Calculated properties

gas-phase reaction Pt(CO)3 → Pt(CO)2 + CO by PBE0-D3(BJ) → Pt-C internuclear distance to the outgoing ligand in the undissociated reactant 1.922 angstrom, total Wiberg-Mayer bond order to the dissociating ligand 0.76, relaxed bond stiffness (inverse compliance) of the bond being cleaved 251 N/m, QTAIM charge of the leaving ligand in the reactant -0.10 e, vertical bond dissociation energy, electronic energy only 182 kJ mol⁻¹
the gas-phase reaction PtCpMe3 → PtCpMe2 + Me by PBE0-D3(BJ) → Pt-C internuclear distance to the outgoing ligand in the undissociated reactant 2.051 angstrom, total Wiberg-Mayer bond order to the dissociating ligand 0.72, relaxed bond stiffness (inverse compliance) of the bond being cleaved 253 N/m, QTAIM charge of the leaving ligand in the reactant -0.12 e, vertical bond dissociation energy, electronic energy only 291 kJ mol⁻¹